{"formula": "HfO2", "case": "Hf primary knock-on atom (PKA), baddeleyite-type monoclinic phase with a < b < c and β = 99°, site with 7 O neighbours, 192-atom cell, T = 0 K", "xc": "r2SCAN molecular dynamics", "remark": "this method missed its lab check in oxides; may be too low, as it leaves out directions in which no threshold was found", "average Ed for Frenkel-pair formation, not necessarily of the PKA, over 4 random directions [eV]": 46.0}